Computed values

ωB97M-V//ωB97X-D3(BJ) gives the gas-phase dissociation V(vinyl)4⁻ → V(vinyl)3⁻ (rearranged) + C2H3 (remark: not checked against measurements) a ΔE of dissociation at 0 K of 3.10 eV.
r²SCAN predicts that the Ni-F pair (Ni on Cu's site and F on Cu's site) in copper (Fm-3m, cubic) (separated by 2.09 Å, their lattice sites by 2.53 Å, 4 host atoms adjacent to both, 108-site supercell) has a change in relaxation volume upon pair formation of 0.5 Å3, a maximum displacement d_max of the host atoms of 0.07 Å, a partial charge on nickel from Bader analysis of 0.08 e, a shortest Ni-Cu interatomic distance of 2.47 Å, a displacement of Ni from the ideal lattice site of 0.03 Å and a partial charge on fluorine from Bader analysis of -0.74 e.
HSE06 gives an O-vacancy center near the interface of a nitrided SiO2 gate dielectric on polar-oriented 4H-SiC (0.4 Å into the amorphous SiO2 from interface 1, the Si face, (0001), of 4H-SiC against nitrided SiO2, total charge 0, reaction: Si-Si + HCl → Si-Cl + H-Si) (remark: one path at one site in one model; may include a change elsewhere in the stack; not checked against measurements) a ΔE‡ (forward) of 0.86 eV, a reverse activation energy of 1.85 eV and a reaction energy ΔEr (EFS − EIS) of -0.99 eV.
HSE06 predicts that Ag_Ga in wurtzite gallium(III) nitride (charge -1, spin 1/2, about C3v symmetry, nucleus: Ga with 4 N at 1.88 to 1.96 Å, 3.87 Å from the atom with the most spin, mean of 6 alike) (remark: the isotropic part lacks core polarization) has an isotropic hf interaction constant a of ⁶⁹Ga of -7.02 MHz and a ⁶⁹Ga anisotropic hyperfine parameter b (A∥ = a + 2b) of 0.32 MHz.
RPBE//r²SCAN+rVV10 predicts that the reaction 1/2 O2(g) → O(surface) on O adsorbed on clean Rh(111), coverage 16.1 nm⁻² (0.75 nm² supercell) (remark: r2SCAN+rVV10 missed its lab check; r2SCAN+rVV10's magnetism here may be an artefact) has a cumulative average reaction energy up to this coverage, starting from zero of -0.78 eV and a mean energy change of the reaction on going from 12.1 nm⁻² to this coverage of 0.25 eV.
r²SCAN on HSE06 geometries predicts that Sn on Ga's site next to a vacancy of Ga in zinc-blende GaAs (F-43m) (charge 0, spin 1, about Cs symmetry, nucleus: As with 3 Ga at 2.44 to 2.46 Å, with the most spin) (remark: probably depends on the cell's size; rough, as it's sensitive to the k-mesh) has a ⁷⁵As NQCC of 41.9 MHz.
HSE06 predicts that Au_Ge in argutite (germania) (charge 0, spin 1/2, about C2h symmetry, nucleus: Au with 6 O at 1.96 to 2.10 Å, part of the defect and with the most spin) (remark: transition-metal guests' couplings missed their lab check; the orbital term is left out, and may be large) has an isotropic part of the ¹⁹⁷Au hyperfine tensor of -120 MHz and an axial hyperfine constant b of the ¹⁹⁷Au nucleus (where A∥ = a + 2b) of 19.9 MHz.
HSE06-D3(BJ)//r²SCAN+rVV10 gives the etch step (*O)3Si(OH) + HF(g) + NH3(g) → (*O)2SiF(OH) + *OH + NH3(g) (HF breaking the Si-O back bond, with NH3 as the proton's relay) on amorphous SiO2 terminated with free OH groups at 1.4 per nm² (scission of the 1.66 Å bond at the Si with starting Si-O bonds of 1.62, 1.63, 1.65 and 1.66 Å, in-plane cell area 1.45 nm²) (remark: r2SCAN+rVV10 missed its lab check on barriers; a higher saddle may lie on the way; one patch of a glass that a learned potential made; one site of one small amorphous model; other bonds change too; the saddle covers only a later part of the step; the saddle may be that of another motion; the surface is metastable, as it has a lower form) an overall energy barrier (largest increase from any state to a subsequent one, including desorption) of 0.77 eV.
optB88-vdW//rev-vdW-DF2 gives the reaction Co(acac)3* + H* → Co(acac)2* + Hacac* on Co/Si-terminated CoSi2(110) (Hacac: acetylacetone (enol), acac: acetylacetonate) (remark: the same calculation in rev-vdW-DF2 missed its lab check; only an estimate, as no saddle converged) a reaction barrier referenced to the separately adsorbed reactants of 1.01 eV.
r²SCAN+rVV10 predicts that the ligand transfer Cl* + H(Me2amd) → Me2amd* + HCl (Me2amd = N,N'-dimethylacetamidinate), which hands Me2amd to a top La atom (originally bonded to 8 Cl) on LaCl3(10-10) (1.96 nm² cell) (remark: not checked against measurements) has an E_ads before reaction (negative = bound) of -1.50 eV, an energy of the separated products relative to the separated reactants of 0.53 eV, a reaction energy from the separated reactants to the adsorbed products, before desorption of 0.33 eV and a reaction energy of the product desorption step of 0.20 eV.
r²SCAN on HSE06 geometries gives Ir_Si in 4H-silicon carbide (4H polytype, charge -1, spin 1, on the hexagonal site of Si, about Cs symmetry, nucleus: Si with 4 C at 1.85 to 1.90 Å, 3.11 Å from the atom with the most spin, mean of 2 alike) (remark: the ground state is unsure; the isotropic part lacks core polarization) an A_iso(²⁹Si) of -15.1 MHz and an anisotropic ²⁹Si hyperfine constant b (A∥ = a + 2b) of -0.74 MHz.
r²SCAN gives diffusion of the pair of substitutional Mn and a vacancy on Si sites along the coincidence interface of tetragonal MoSi2(110) with Ti-terminated TiN(111) (coincidence-site match of 4:9 surface cells, θ = 0.1°, TiN strain 0.9%, 0.6%) (remark: this method missed its lab check; an idealized interface) a diffusion barrier along [-111] of 1.85 eV, an activation energy for in-plane migration normal to [-111] of 1.85 eV, a minimum migration barrier over directions, relative to the bulk value of 1.08 eV and a migration barrier in the easiest direction minus the bulk's, plus the segregation energy of -0.14 eV.